Simulation summary

## bare Au(111), ordered monolayer of the carboxylic acid C5H10O2 (R-COOH → RCOO* + ½ H2, R = butyl)
rev-vdW-DF2 results
remark: this kind of calculation missed its lab check; without the herringbone reconstruction
SAM packing density with the lowest energy per adsorbate (3.92 vs 4.58 vs 5.49): 3.92 molecules/nm²

## TiO<sub>2</sub>(101) (anatase, clean surface), ordered monolayer of the sulfonic acid C18H38O3S (R-SO3H → RSO3* + H*, R = octadecyl, H* on a surface anion)
r2SCAN+rVV10 on rev-vdW-DF2 geometries results
remark: this kind of calculation missed its lab check
SAM packing density with the lowest energy per adsorbate (2.58 vs 3.45 vs 5.17): 2.58 molecules/nm²